r²SCAN gives the Σ65 (810)[001] symmetric tilt grain boundary in fcc Ir (remark: not checked against measurements) a work of separation of 4.64 J/m².

TASK on r²SCAN+rVV10 geometries gives (0001)-oriented wurtzite-type Al0.67Sc0.33N between W-terminated WN(0001) electrodes at zero bias (8 cation planes thick, ordered alloy with zigzag chains of the rarer cation, NiAs-type WN strained to fit the film, abrupt single-domain model) (remark: the same calculation in r2SCAN+rVV10 missed its lab check; includes any change in the interface's bonding) a change in the electron barrier on polarization switching (pointing away from the electrode minus toward it) of -1.04 eV.

ωB97M-V//ωB97X-D3(BJ) gives the reaction Rh(O2CH)2⁺(g) → Rh(O2CH)⁺(g) + O2CH(g) (remark: not checked against measurements; a ground state's spin is unsure) a dissociation energy at 0 K of 2.99 eV.

one-shot HSE06 on r²SCAN+rVV10 orbitals and geometries gives an unsupported (010) nanosheet comprising 6 cationic layers of orthorhombic Pca21-ZrO2 (polar axis c, with 1 HCl taken up on each face per 27 Å² cell) (remark: not checked against measurements; sensitive to the arrangement of H; the k-mesh can miss a band edge) an ionisation energy (mean of both faces) of 8.50 eV, an electron affinity (mean of both faces) of 3.48 eV and a calculated band gap (counting any surface states) of 5.0 eV.

HSE06 predicts that an O vacancy near the interface of HfO2/SiO2 on Si(001) (2.7 Å into the amorphous HfO2 from interface 2, the first interface of SiO2 with HfO2, at a site bonded to 3 Hf) (remark: one site in one model; this method missed its lab check) has an isotropic Hf-177 hyperfine coupling of the atom with the most spin (charge state +1) of 159.3 MHz.

HSE06 gives Zn on In's site in bixbyite In2O3 (Ia-3) (charge 0, spin 1/2, on the In site with 6 O at a mean 2.19 Å, about C2 symmetry, nucleus: Zn with 6 O at 2.10 to 2.20 Å, part of the defect, 2.1 Å from the atom with the most spin) (remark: a lower, rearranged state exists; the isotropic part lacks core polarization) an isotropic ⁶⁷Zn hyperfine coupling a of -44.8 MHz and an axial ⁶⁷Zn hyperfine coupling b (A∥ = a + 2b) of -2.75 MHz.

harmonic transition-state theory on r²SCAN+rVV10//rev-vdW-DF2 gives ligand loss from W(CH3C(CH2)(CH3)N)((CH3)3CN)* to give W((CH3)3CN)* and CH3C(CH2)(CH3)N* on W(110) (remark: the same calculation in rev-vdW-DF2 missed its lab check on barriers; a bond is so stretched that an adsorbate may be little more than its pieces; a ligand is bound by another atom than usual) a log10 of the backward rate constant in s⁻¹ (300 °C, per site at unit coverages) of 3.1.

HSE06 ΔSCF on r²SCAN+rVV10 geometries predicts that an N atom (in C4H13MoN2; bonded to 2 C and Mo; N-C 1.46 Å, N-Mo 1.90 Å) of the adsorbed product of the step O-Mo(NMe2)3* → O-MoH(NMe2)2* + MeN=CH2 (earlier: Mo(NMe2)4 binds at O-H and loses NMe2 as HNMe2) on α-cristobalite SiO2(101) slab with single (Q3) silanols at a coverage of 4.9 nm⁻² (coverage 0.61 per nm²) (remark: not checked against measurements; not fully relaxed in its magnetic state; the product may have lower forms) has a core-level N 1s binding-energy shift (relative to N bonded to 2 C and Mo in gaseous Mo(NMe2)4) of 0.97 eV.